Computed values

When MoHfC$_{2}$ in R3m is calculated with PBE, the electronic density of states near the Fermi level (within about 0.2 eV) is 0.550 states/eV per atom and the mean carrier speed at the Fermi energy is 2.690 10⁵ m/s.

We ran PBE on CoPtSi2 in P21 (-3% biaxial strain in the (001) plane) and found that its electronic density of states near the Fermi level (within about 0.2 eV) is 0.404 states/eV per atom, its strain-induced change in total energy is 8.327 meV/atom and its average in-plane stress (tensile positive) is -1.991 GPa.

We ran MS2 on ordered In$_{0.5}$Ga$_{0.5}$P$_{0.5}$As$_{0.5}$ in Pmm2 ((001)-plane biaxial strain: -0.75%) and found that its theoretical minimum direct energy gap is 0.502 eV.

When TaSn$_{2}$WS$_{8}$ in P3m1 is calculated with PBE+D3(BJ), the formation energy per atom is -0.57 eV atom⁻¹.

When ordered CoNiSi$_{0.5}$Ge$_{0.5}$ in Pm is calculated with revPBE, the electronic density of states near the Fermi level (within about 0.4 eV) is 0.746 states/eV per atom.

When ordered PbS$_{0.375}$Se$_{0.625}$ in P2/m is calculated with PBEsol, the average nearest-neighbor distance at the 6-coordinate Pb site is 3.011 angstrom.

We ran revPBE on W$_{3}$In in Fm$\bar{3}$m (remark: doubtful: it includes the strain energy of another functional's geometry) and found that its formation energy per atom is 0.63 eV atom⁻¹.

We ran PET-OMAD-S (machine-learned potential) on SiC in P3m1 and found that its bulk modulus B is 213 GPa. Measurements on SiC (phase not stated) find a bulk modulus of 234 GPa.